First-principles data

Formula, Space group, Theory, Result
Al2Ga2SnSb2Te, C2, HSE06 hybrid DFT, V/N 29.7 Å3/atom
Co4PdPt3, I4/mmm, r²SCAN+rVV10, magnetization M 1.23 μ_B/atom